Computed values

PBEsol predicts that Pb4SSe2Te (space group P2/m) ((001)-plane biaxial strain: +1.6%) has a lowest optical phonon frequency at Γ (imaginary shown as negative) of -37.33 cm-1. PBEsol+DMFT gives NiZrO3 (space group R-3) ((10-10) in-plane biaxial strain of +1.5%, no out-of-plane cell relaxation) a maximum PM-phase persistent d-shell moment of 1.891 μ_B and a largest equal-time local magnetic moment of any d shell of 1.923 μ_B.